1. amorphous B45N40H15 (ρ = 2.668 g/cm³): r2SCAN with HSE06's shift (remark: a learned potential made the glass; this method failed a lab check: refractive index) refractive index at 633 nm 2.212
2. amorphous Si43C49H8 (ρ = 2.507 g/cm³): DFT-r2SCAN (remark: a learned potential made the glass) static dielectric constant 10.4
3. amorphous Sb45Ge16S39: r2SCAN+rVV10 (remark: a learned potential made the glass) density 4.665 g/cm³, Young's modulus 28.5 GPa, mean coordination 2.84, mean bond length 2.579 Å, formation energy -0.0781 eV/atom
4. amorphous Si55Y36Al9 oxide: a learned potential density 3.402 g/cm³, number density 72.64 atoms/nm³, mean coordination of the cations 4.931
5. amorphous 90TiO2-10PbO (mol%): DFT-r2SCAN (remark: a learned potential made the glass) static dielectric constant 31.4
6. amorphous Sb40Se50Te10: r2SCAN+rVV10 (remark: a learned potential made the glass) density 5.316 g/cm³, Young's modulus 18.8 GPa, mean coordination 2.55, mean bond length 2.687 Å, formation energy -0.164 eV/atom
7. amorphous Fe81B12Si7: DFT-r2SCAN (remark: a learned potential made the glass) density 7.220 g/cm³, mean coordination 12.3, mean bond length 2.511 Å, formation energy 0.0138 eV/atom
8. amorphous Al0.46Ca0.25Sr0.22Si0.07O0.719N0.387: r2SCAN with HSE06's shift (remark: a learned potential made the glass) calculated Tauc gap 3.62 eV, refractive index at 633 nm 1.871
9. amorphous Sb35Ge7Te58: r2SCAN with HSE06's shift (remark: a learned potential made the glass) refractive index at 1550 nm 5.001
10. amorphous 47.2Nb2O5-41.5La2O3-11.3HfO2 (mol%): r2SCAN with HSE06's shift (remark: a learned potential made the glass) calculated Tauc gap 4.64 eV, refractive index at 633 nm 2.122
11. amorphous Ge34Se66: DFT-r2SCAN (remark: a learned potential made the glass) static dielectric constant 8.95
12. amorphous Co75P15Nb10: DFT-r2SCAN (remark: a learned potential made the glass) density 8.367 g/cm³, mean coordination 12.2, mean bond length 2.535 Å, formation energy -0.103 eV/atom
13. amorphous As44Ge15S41: r2SCAN+D3 (remark: a learned potential made the glass) formation energy -0.0706 eV/atom
14. amorphous Fe69P16Co15: DFT-r2SCAN (remark: a learned potential made the glass) density 7.373 g/cm³, mean coordination 12.4, mean bond length 2.562 Å, formation energy -0.0812 eV/atom
15. amorphous 75.2In2O3-15.2Ga2O3-9.5HfO2 (mol%): DFT-r2SCAN (remark: a learned potential made the glass) static dielectric constant 15.7
16. amorphous 94.7SiO2-5.3K2O (mol%): DFT-r2SCAN (remark: a learned potential made the glass) static dielectric constant 4.58
17. amorphous 67.1SiO2-22Al2O3-11ZrO2 (mol%): r2SCAN+rVV10 (remark: a learned potential made the glass) density 2.675 g/cm³, Young's modulus 80.1 GPa, mean coordination of the cations 4.24, mean bond length 1.736 Å, formation energy -3.06 eV/atom
18. amorphous As30Te50Se20: r2SCAN+rVV10 (remark: a learned potential made the glass) density 5.188 g/cm³, Young's modulus 17.3 GPa, mean coordination 2.37, mean bond length 2.621 Å, formation energy 0.0766 eV/atom
19. amorphous 71.8SiO2-19.2K2O-9Na2O (mol%): DFT-r2SCAN (remark: a learned potential made the glass) static dielectric constant 6.02
20. amorphous 55.6ZrO2-33.3HfO2-11.1La2O3 (mol%): DFT-r2SCAN (remark: a learned potential made the glass) static dielectric constant 25.0
21. amorphous 71.8SiO2-28.2B2O3 (mol%): DFT-r2SCAN (remark: a learned potential made the glass) static dielectric constant 3.72
22. amorphous Si77B23 oxynitride with 47% N: r2SCAN+rVV10 (remark: a learned potential made the glass) density 2.472 g/cm³, Young's modulus 124 GPa, mean coordination of the cations 3.76, mean bond length 1.642 Å, formation energy -1.87 eV/atom
23. amorphous 50ZnO-25SiO2-20WO3-5MgO (mol%): DFT-r2SCAN (remark: a learned potential made the glass) static dielectric constant 9.69
24. amorphous 74.5SiO2-19.1GeO2-6.4B2O3 (mol%): r2SCAN+rVV10 (remark: a learned potential made the glass) density 2.536 g/cm³, Young's modulus 61.3 GPa, mean coordination of the cations 3.89, mean bond length 1.621 Å, formation energy -2.67 eV/atom